First-principles data

harmonic transition-state theory on rev-vdW-DF2 predicts that the reaction HCOOH* → CHOH* + O* on Rh(111) precovered with 1.9 (MeCp) per nm² (1.57 nm² cell) (remark: this method missed its lab check on clean surfaces' barriers) has a log10 of the forward rate coefficient in s⁻¹ at 200 °C of 2.5, a log10 of the forward rate coefficient in s⁻¹ at 300 °C of 4.2, a log10 of the forward rate coefficient in s⁻¹ at 400 °C of 5.4, a log10 of the site-normalized backward rate constant in s⁻¹ at unit coverages, 300 °C of 5.3 and a log10 of the unblocked reaction probability per gas-surface encounter at 300 °C (no blocking by the layer) of -7.0.